Simulation summary

MoNbS8W2 [No. 156] / GFN1-xTB (tight binding) (remark: doubtful: it relaxed to a cell whose proportions differ from the given one's by over 8%) / density of states within about 0.4 eV of the Fermi energy: 0.264 states/eV per atom
O4WY [No. 88] / rMS-RPBEl / density of states within about 0.4 eV of the Fermi energy: 0.536 states/eV per atom